First-principles data

a mean-field microkinetic model on optB88-vdW//rev-vdW-DF2 (worse than guessing on published processes) gives thermal atomic layer deposition of Ru on Ru(0001) from RuOF4 and Al(CH3)3, with RuOF4 dosed first (doses: 10 Pa for 2 s then 100 Pa for 10 s, with 5 s purges) (remark: this model missed its lab check; no growth of Ru, with solid AlF3 favoured; that may be false, as this functional puts deposition too far uphill) a net growth per cycle (GPC) of Ru at 300 °C of 0.00 atoms/nm².
r²SCAN+rVV10 predicts that tBuCOOH adsorbed on amorphous HfO2 with 6.7 OH per nm² (coverage 0.84 per nm², intact) (remark: one small patch, and a learned potential made the glass; at best metastable, as a reacted form is lower in r2SCAN+rVV10) has a shortest bond length between an O atom of the adsorbate and an Hf atom of the surface of 2.28 Å, a d_min(H···O) of O-H···O hydrogen bonds, adsorbate H to acceptor of 1.51 Å, a maximum change in O–H bond length upon adsorption of 0.068 Å and a maximum change in C–O bond length upon adsorption of -0.055 Å.